Simulation summary

Q: What does CCSD(T) with measured sublimation enthalpies give for the reaction Mo(PhEt)2(g) + 16 O2(g) → Mo(s) + 16 CO2(g) + 10 H2(g) (PhEt: ethylbenzene)?
A: The ΔH(298 K) of reaction is -67.64 eV.